With optB86b-vdW, we obtain for ThSnO2F2 (space group P4mm) an exfoliation energy of 25.4 meV/Å².
Calculations on fluorine at an interstitial site (Fᵢ) in Ta₂O₅ (space group Pmmn) with the study of a defect (r²SCAN, against HSE06's band edges, with one trapped carrier's self-interaction removed) yield an energy of formation of the defect with the Fermi energy at the gap centre, in the growth limit that favours it of 0.49 eV and a fluorine interstitial defect formation energy relative to the pure element, with the Fermi level at midgap of -2.53 eV.
With HSE06 (on a learned potential's structures, which DFT didn't relax again where its forces were small, with any size correction from that potential's own relaxations, and in HSE06's lattice), we obtain for vaterite LuBO₃ (space group C2/c) (ion: Cu, by: interstitial, directions: 1) a lowest barrier to long-range interstitial Cu migration with the HSE06 hybrid functional of 1.56 eV.
Calculations on Nb₄Co₄GaGe₃ (space group P4̄3m) with r2SCAN yield a calculated band-gap energy of 0.00 eV.
Calculations on a (43̄1̄1)-oriented surface of Y₆Pt₇Cu (space group R3̄) with r2SCAN yield an E_surf of 1.22 J/m^2.
Calculations on Sc₂Fe₃Co (space group Cmcm) with r2SCAN yield a magnetic moment per atom of 1.13 μB/atom.
Calculations on Ca2As2O7 (space group P-1) with HSE06 yield a calculated Eg (direct) of 5.66 eV and a calculated energy gap including spin-orbit interaction of 5.54 eV.
Calculations on K2SrTa2O7 (space group I4/mmm) with r2SCAN yield a ΔEf of -3.01 eV per atom.
With r²SCAN+rVV10, we obtain for rock-salt MgS (space group Fm-3m) a calculated Eg (direct) of 4.68 eV.
With r2SCAN, we obtain for Nb₃V₇O₂₀ (space group Cm) (remark: the magnetic order is undecided) a maximum magnetic moment on an individual atom of 1.31 Bohr magnetons and an energy advantage of parallel spin alignment over the best alternative arrangement of 4 meV per magnetic atom.
Calculations on SnNb₂SeS₄ (space group P1̄) with r²SCAN+rVV10 yield a maximum magnetic moment on an individual atom of 0.40 Bohr magnetons, a saturation magnetization of 0.00 T, a magnitude of the spin polarisation of the Fermi-level density of states of 0.00 % and an energy advantage of parallel spin alignment over the best alternative arrangement of -11 meV per magnetic atom.
With HSE06+D3, we obtain for W₄Mo₅Se₂₀S₁₀ (space group C2) a calculated Eg (direct) of 2.12 eV, a calculated energy gap including spin-orbit interaction of 1.77 eV, a calculated density of 6.12 g/cm³ and a decomposition energy (negative if stable) of 50 meV atom⁻¹.
Calculations on K₂Hf₃Pd₉P₇ (space group P6̄) with r2SCAN yield a calculated density of 8.58 g/cm³, a decomposition energy (negative if stable) of 19 meV atom⁻¹, a crystal binding energy relative to isolated atoms of 4.66 eV per atom and a DOS(EF) of 0.41 per eV per atom.
With r2SCAN, we obtain for Ba₆Mo₅O₂₀(AsO₄) (space group P1̄) (remark: the magnetic order is undecided) a maximum magnetic moment on an individual atom of 0.46 Bohr magnetons, a saturation magnetization of 0.02 T and an energy advantage of parallel spin alignment over the best alternative arrangement of 0.0 meV per magnetic atom.
Calculations on BeSe (space group P63mc) (anion: Se) with HSE06+D3 yield an energy change on hydrolysis to give H₂Se of -1.01 eV per H₂O.
As measured, LaNb3O9 (perovskite) has a band gap of 3.22 eV. Calculations on LaNb3O9 (space group P63/m) with HSE06 yield a calculated band-gap energy of 5.06 eV.